Calculated properties

| formula | symmetry | case | method | remark | substitutional energy [eV] |
|---|---|---|---|---|---|
| tetradymite-type Bi2Te2Se | R-3m | Hf substituting for Bi, 1 in 14 | HSE06+D3(BJ) | doubtful: it includes the strain energy of another functional's geometry | -1.69 |
| chalcopyrite copper aluminum disulfide | - | point defect Ti_{Cu}, 1 of 8 replaced | LDA | doubtful: it includes the strain energy of another functional's geometry | 1.36 |
| tetragonal ZrPdAl5 | No. 123 | point defect Ni_{Al} (11-fold site), 1 of 20 replaced | MACE-MPA-0 (machine-learned potential) | - | -0.26 |
| orthorhombic GaAl7As8 | No. 38 | point defect Si_{Al} (site 4 of 4), 1 of 21 replaced | r²SCAN | doubtful | 2.16 |
| rhombohedral Ba3W2O9 | No. 167 | point defect Sc_{Ba}, 1 of 6 replaced | r²SCAN+D3(BJ)-ATM | doubtful: it includes the strain energy of another functional's geometry | 2.78 |
| monoclinic Ga2Al4N5As | No. 8 | point defect C_{N} (site 2 of 5), 1 of 10 replaced | HSE06 | doubtful: it includes the strain energy of another functional's geometry | 2.24 |
| tetragonal Ag8Sn | No. 139 | point defect Cu_{Ag} (next to 10 Ag and 2 Sn), 1 of 24 replaced | HSE06 | - | 0.24 |
| hexagonal dihafnium sulfide | No. 194 | point defect Mg_{Hf}, 1 of 16 replaced | r²SCAN+rVV10 | - | 0.70 |
| monoclinic Nb6CP2 | No. 12 | point defect Ta_{Nb} (14-fold site), 1 of 18 replaced | GGA-PBEsol | - | 0.05 |
| alpha-silicon nitride | - | point defect Au_{Si} (site 2 of 2), 1 of 12 replaced | TM | doubtful: it includes the strain energy of another functional's geometry | 9.85 |
| tetragonal Sc4AuGa3 | No. 123 | point defect Pt_{Au}, 1 of 4 replaced | r²SCAN | - | -0.97 |
| thortveitite-type indium disilicate | - | point defect Rh_{In}, 1 of 8 replaced | r²SCAN | - | 3.47 |